second transition state in the aqueous cleavage of the Si-C bond of Si(OH)F2-CH3 (a cluster model of a low-k organosilicate) by two HF, 3 further explicit waters, etchant at 1 mol/L, its parts already together, associative path; at this point: Si-C breaks and 3 H transfers by ωB97M-V/SMD//B3LYP-D4 => Si–C(leaving group) Wiberg bond index 0.43, IAO charge on the central Si atom 1.95 e, q_IAO(leaving C) -0.94 e